When barium orthogermanate (Ba₂GeO₄) in Pnma, No. 62 is calculated with DFT (r2SCAN), the K/G is 2.60, the P-wave velocity VP is 4.40 km/s, the sound velocity vT (shear mode) is 2.22 km/s, the average sound speed v_avg is 2.49 km/s, the Debye temperature is 274 K and the minimum phonon thermal conductivity is 0.67 W/m·K.
We ran DFT (r2SCAN) on Lu₂NiSn₆ in Cmmm, No. 65 (remark: metallic, and in good metals electrons carry most of the heat) and found that its K/G is 1.62, its P-wave velocity VP is 3.83 km/s, its sound velocity vT (shear mode) is 2.23 km/s, its average sound speed v_avg is 2.47 km/s, its Debye temperature is 257 K and its minimum phonon thermal conductivity is 0.56 W/m·K.
When Y₃Rh₇P₂ in Cmmm, No. 65 is calculated with DFT (r2SCAN) (remark: metallic, and in good metals electrons carry most of the heat), the K/G is 2.83, the P-wave velocity VP is 5.35 km/s, the sound velocity vT (shear mode) is 2.62 km/s, the average sound speed v_avg is 2.95 km/s, the Debye temperature is 343 K and the minimum phonon thermal conductivity is 0.90 W/m·K.
We ran DFT (r2SCAN) on Ca₄PdAg₃ in P4/mmm, No. 123 (remark: metallic, and in good metals electrons carry most of the heat) and found that its K/G is 2.30, its P-wave velocity VP is 3.71 km/s, its sound velocity vT (shear mode) is 1.95 km/s, its average sound speed v_avg is 2.18 km/s, its Debye temperature is 224 K and its minimum phonon thermal conductivity is 0.51 W/m·K.
We ran r2SCAN+rVV10 on CsKPdBr₄ in Pmmm, No. 47 and found that its K/G is 1.83, its P-wave velocity VP is 2.44 km/s, its sound velocity vT (shear mode) is 1.37 km/s, its average sound speed v_avg is 1.53 km/s, its Debye temperature is 137 K and its minimum phonon thermal conductivity is 0.26 W/m·K.
When Sr₂Ca₂As₂O in I4/mmm, No. 139 is calculated with r2SCAN+rVV10, the K/G is 1.34, the P-wave velocity VP is 5.35 km/s, the sound velocity vT (shear mode) is 3.27 km/s, the average sound speed v_avg is 3.61 km/s, the Debye temperature is 371 K and the minimum phonon thermal conductivity is 0.79 W/m·K.
We ran DFT (r2SCAN) on LaMgNi in P-62m, No. 189 (remark: metallic, and in good metals electrons carry most of the heat) and found that its K/G is 2.79, its P-wave velocity VP is 3.91 km/s, its sound velocity vT (shear mode) is 1.93 km/s, its average sound speed v_avg is 2.16 km/s, its Debye temperature is 229 K and its minimum phonon thermal conductivity is 0.55 W/m·K.
When CoPt₃O₆ in Cmmm, No. 65 is calculated with r2SCAN+U, the K/G is 2.72, the P-wave velocity VP is 5.48 km/s, the sound velocity vT (shear mode) is 2.72 km/s, the average sound speed v_avg is 3.05 km/s, the Debye temperature is 407 K and the minimum phonon thermal conductivity is 1.2 W/m·K.
We ran DFT (r2SCAN) on LaScSn₆ in P4/mmm, No. 123 (remark: metallic, and in good metals electrons carry most of the heat) and found that its K/G is 3.43, its P-wave velocity VP is 3.45 km/s, its sound velocity vT (shear mode) is 1.58 km/s, its average sound speed v_avg is 1.78 km/s, its Debye temperature is 179 K and its minimum phonon thermal conductivity is 0.42 W/m·K.
When FePd5Cu4 in P4/mmm is calculated with DFT (r2SCAN) (remark: metallic, and in good metals electrons carry most of the heat), the K/G is 3.54, the P-wave velocity VP is 4.80 km/s, the sound velocity vT (shear mode) is 2.17 km/s, the average sound speed v_avg is 2.45 km/s, the Debye temperature is 307 K and the minimum phonon thermal conductivity is 0.90 W/m·K.
We ran DFT (r2SCAN) on Sc₂AuGa₂ in P4/mbm, No. 127 (remark: metallic, and in good metals electrons carry most of the heat) and found that its K/G is 1.60, its P-wave velocity VP is 4.96 km/s, its sound velocity vT (shear mode) is 2.89 km/s, its average sound speed v_avg is 3.21 km/s, its Debye temperature is 361 K and its minimum phonon thermal conductivity is 0.85 W/m·K.
We ran DFT (r2SCAN) on Ti₄Ga₂AlGe₅ in I-4m2, No. 119 (remark: metallic, and in good metals electrons carry most of the heat) and found that its K/G is 1.38, its P-wave velocity VP is 6.07 km/s, its sound velocity vT (shear mode) is 3.68 km/s, its average sound speed v_avg is 4.07 km/s, its Debye temperature is 482 K and its minimum phonon thermal conductivity is 1.2 W/m·K.